With SevenNet-l3i5 (machine-learned potential), we obtain for AlGaIn2O6 (R3, no. 146) a bulk modulus of 162 GPa.